1. SnZnCuAgTe4 in I-4: r2SCAN+rVV10 Ag RMS displacement per axis at 0 K 0.052 angstrom, Cu RMS displacement per axis at 0 K 0.053 angstrom, Zn RMS displacement per axis at 0 K 0.052 angstrom, Sn RMS displacement per axis at 0 K 0.041 angstrom, Te RMS displacement per axis at 0 K 0.041 angstrom
2. Ga4CdSb4Se in R3m: r2SCAN+rVV10 Cd RMS displacement per axis at 0 K 0.047 angstrom, Ga RMS displacement per axis at 0 K 0.046 angstrom, Sb RMS displacement per axis at 0 K 0.039 angstrom, Se RMS displacement per axis at 0 K 0.045 angstrom
3. PdNi3O6 in R3: r2SCAN+U Ni RMS displacement per axis at 0 K 0.036 angstrom, Pd RMS displacement per axis at 0 K 0.028 angstrom, O RMS displacement per axis at 0 K 0.051 angstrom
4. GeS in P63mc: r2SCAN+rVV10 Ge RMS displacement per axis at 0 K 0.052 angstrom, S RMS displacement per axis at 0 K 0.059 angstrom
5. AlAgSiS4 in I-4: r2SCAN meta-GGA Ag RMS displacement per axis at 0 K 0.052 angstrom, Al RMS displacement per axis at 0 K 0.052 angstrom, Si RMS displacement per axis at 0 K 0.049 angstrom, S RMS displacement per axis at 0 K 0.054 angstrom
6. Ge4Te3Se in R3m: r2SCAN+rVV10 Ge RMS displacement per axis at 0 K 0.049 angstrom, Te RMS displacement per axis at 0 K 0.040 angstrom, Se RMS displacement per axis at 0 K 0.048 angstrom
7. IrCoLaO6 in P312: r2SCAN+U La RMS displacement per axis at 0 K 0.036 angstrom, Co RMS displacement per axis at 0 K 0.035 angstrom, Ir RMS displacement per axis at 0 K 0.027 angstrom, O RMS displacement per axis at 0 K 0.056 angstrom
8. NaVO2F2 in P21: r2SCAN meta-GGA Na RMS displacement per axis at 0 K 0.066 angstrom, V RMS displacement per axis at 0 K 0.041 angstrom, O RMS displacement per axis at 0 K 0.066 angstrom, F RMS displacement per axis at 0 K 0.065 angstrom
9. HgIn4P4S in R3m: r2SCAN+rVV10 Hg RMS displacement per axis at 0 K 0.047 angstrom, In RMS displacement per axis at 0 K 0.041 angstrom, P RMS displacement per axis at 0 K 0.050 angstrom, S RMS displacement per axis at 0 K 0.054 angstrom
10. VCrY2O8 in F222: r2SCAN+U Y RMS displacement per axis at 0 K 0.035 angstrom, Cr RMS displacement per axis at 0 K 0.037 angstrom, V RMS displacement per axis at 0 K 0.037 angstrom, O RMS displacement per axis at 0 K 0.061 angstrom
11. Zn3Se2S in Cc: r2SCAN meta-GGA Zn RMS displacement per axis at 0 K 0.048 angstrom, Se RMS displacement per axis at 0 K 0.041 angstrom, S RMS displacement per axis at 0 K 0.049 angstrom
12. ε-MoO3: r2SCAN+rVV10 Mo RMS displacement per axis at 0 K 0.033 angstrom, O RMS displacement per axis at 0 K 0.060 angstrom
13. YZr4O9 in P1: r2SCAN meta-GGA Y RMS displacement per axis at 0 K 0.034 angstrom, Zr RMS displacement per axis at 0 K 0.033 angstrom, O RMS displacement per axis at 0 K 0.054 angstrom
14. Cu2ZnSiTe3S in Cm: r2SCAN meta-GGA Cu RMS displacement per axis at 0 K 0.052 angstrom, Zn RMS displacement per axis at 0 K 0.050 angstrom, Si RMS displacement per axis at 0 K 0.050 angstrom, Te RMS displacement per axis at 0 K 0.038 angstrom, S RMS displacement per axis at 0 K 0.051 angstrom
15. V4CaO10 in Pmm2: r2SCAN+U Ca RMS displacement per axis at 0 K 0.049 angstrom, V RMS displacement per axis at 0 K 0.040 angstrom, O RMS displacement per axis at 0 K 0.061 angstrom
16. MgMnSe2 in R3m: r2SCAN+rVV10 Mg RMS displacement per axis at 0 K 0.061 angstrom, Mn RMS displacement per axis at 0 K 0.052 angstrom, Se RMS displacement per axis at 0 K 0.047 angstrom
17. Ba2NbWN5 in Cmc21: r2SCAN meta-GGA Ba RMS displacement per axis at 0 K 0.037 angstrom, Nb RMS displacement per axis at 0 K 0.035 angstrom, W RMS displacement per axis at 0 K 0.028 angstrom, N RMS displacement per axis at 0 K 0.058 angstrom
18. Rb2TiTeO6 in R3: r2SCAN meta-GGA Rb RMS displacement per axis at 0 K 0.048 angstrom, Ti RMS displacement per axis at 0 K 0.041 angstrom, Te RMS displacement per axis at 0 K 0.031 angstrom, O RMS displacement per axis at 0 K 0.058 angstrom
19. Cu2CrSe4 in I-42m: r2SCAN+rVV10 Cu RMS displacement per axis at 0 K 0.049 angstrom, Cr RMS displacement per axis at 0 K 0.040 angstrom, Se RMS displacement per axis at 0 K 0.045 angstrom
20. MgTe in R3m: r2SCAN+rVV10 Mg RMS displacement per axis at 0 K 0.064 angstrom, Te RMS displacement per axis at 0 K 0.045 angstrom
21. In2ZnTe3S in P1: r2SCAN+rVV10 Zn RMS displacement per axis at 0 K 0.051 angstrom, In RMS displacement per axis at 0 K 0.043 angstrom, Te RMS displacement per axis at 0 K 0.042 angstrom, S RMS displacement per axis at 0 K 0.055 angstrom
22. NiBi2GeO6 in R3: r2SCAN+U Bi RMS displacement per axis at 0 K 0.032 angstrom, Ni RMS displacement per axis at 0 K 0.039 angstrom, Ge RMS displacement per axis at 0 K 0.034 angstrom, O RMS displacement per axis at 0 K 0.056 angstrom
23. Mg4Te3Se in R3m: r2SCAN+rVV10 Mg RMS displacement per axis at 0 K 0.063 angstrom, Te RMS displacement per axis at 0 K 0.045 angstrom, Se RMS displacement per axis at 0 K 0.048 angstrom
24. Pd3Se2 in R32: r2SCAN meta-GGA Pd RMS displacement per axis at 0 K 0.038 angstrom, Se RMS displacement per axis at 0 K 0.040 angstrom